Calculated properties

cubic Co3Si in Pm-3m; SevenNet-l3i5 (machine-learned potential) (remark: without LO-TO splitting); top zone-centre optical mode: 297 cm^-1
cubic CaZnGe in F-43m; r2SCAN; E_f: -0.42 eV atom⁻¹
tetragonal Y4ZrCu in P4/mmm; SevenNet-l3i5 (machine-learned potential); atomic volume: 27.1 A^3/atom
tetragonal AuIn in I41/amd; PBEsol; atomic volume: 19.8 A^3/atom
monoclinic Sr2HfPtO6 in C2/m, +3% biaxial strain parallel to (001); HSE06; calculated min. direct gap: 3.405 eV
WV3N4 in Pmm2, on the lattice of WMo3N4; MS2; average DOS within approximately ±0.2 eV of the Fermi level: 0.435 states/eV per atom
tetragonal MgGa2SiN4 in I-42m; r2SCAN (remark: without LO-TO splitting); top zone-centre optical mode: 808 cm^-1
Ti2InZn in P4/mmm; rVV10; E_f: -0.13 eV atom⁻¹
hexagonal ordered Ta0.2Nb0.8N in P-6m2; WC; atomic volume: 10.7 A^3/atom
cubic ZrNiCuZn in F-43m, with the lattice vectors of TiNiCuZn; HSE06 (remark: doubtful: the cells may be in different spin or electronic states, so their differences needn't come from the stated change); average DOS within approximately ±0.2 eV of the Fermi level: 0.570 states/eV per atom
rhombohedral LuTaC2 in R-3m; PBEsol; atomic volume: 12.2 A^3/atom
AlNbO4 in Pnc2; AK13 (remark: doubtful); effective mass of electrons: 3.60 m0
monoclinic ordered Hg0.25Zn0.5Cd0.25S0.25Se0.75 in Cm, (001) biaxial strain, ε_∥ = +1.5%, ε_⊥ = 0; r2SCAN; ΔE vs. the undeformed cell: 4.480 meV/atom; ⟨σ_∥⟩ (tension positive): 1.859 GPa
D022 VPd3 in I4/mmm, -2% biaxial strain parallel to (001); LDA (VWN); net magnetic moment μ: 0.00 μB per atom
rhombohedral CsNa2BiBr6 in R3, -1.2% biaxial strain parallel to (0001); PET-OMat-S (machine-learned potential); ΔE vs. the undeformed cell: 0.747 meV/atom; ⟨σ_∥⟩ (tension positive): -0.273 GPa
SnCl4 in C2/c, at 3 GPa; B3PW91; calculated electronic band gap: 4.66 eV